When YTiAl [P4/nmm] (on the lattice of YHfAl) is calculated with HSE12s+SOC, the average DOS within approximately ±0.2 eV of the Fermi level is 0.836 states/eV per atom.
When InAl3N3Sb [P3m1] is calculated with r2SCAN+D4, the average DOS within approximately ±0.2 eV of the Fermi level is 0.136 states/eV per atom.
When rhombohedral NbHfC [R3m, rhombohedral] is calculated with SCAN, the average DOS within approximately ±0.2 eV of the Fermi level is 0.620 states/eV per atom and the mean Fermi velocity ⟨v_F⟩ is 4.081 10⁵ m/s.
We ran WC on tetragonal InAgY4 [P4/mmm, tetragonal] and found that its average DOS within approximately ±0.2 eV of the Fermi level is 1.328 states/eV per atom.
When trigonal Mo4HfTa [P-3m1, trigonal] (on the lattice of TaNbMo4) is calculated with HSE06, the average DOS within approximately ±0.2 eV of the Fermi level is 0.656 states/eV per atom.
When tetragonal TiHf2Hg [P4/mmm, tetragonal] (on the lattice of MgHf2Ti) is calculated with HSE06 (remark: doubtful), the average DOS within approximately ±0.2 eV of the Fermi level is 0.675 states/eV per atom.
We ran r2SCAN+rVV10 on tetragonal CoFeS2 [P-4m2, tetragonal] (on the lattice of MnCoS2) and found that its average DOS within approximately ±0.2 eV of the Fermi level is 0.392 states/eV per atom and its mean Fermi velocity ⟨v_F⟩ is 4.061 10⁵ m/s.
When AgCuAl [I4mm] is calculated with r2SCAN (remark: doubtful: it relaxed to a cell whose proportions differ from the given one's by over 8%), the average DOS within approximately ±0.2 eV of the Fermi level is 0.227 states/eV per atom, the mean Fermi velocity ⟨v_F⟩ is 11.87 10⁵ m/s, the elastic modulus C11 is 149.5 GPa, the elastic modulus C12 is 112.8 GPa, the elastic modulus C13 is 122.7 GPa and the elastic modulus C33 is 111.8 GPa.